Computed values

When Pb2CGe (space group Cm, no. 8) (-2% (100) biaxial strain) is calculated with LDA (remark: doubtful), the density of states within about 0.4 eV of the Fermi level is 0.314 states/eV per atom.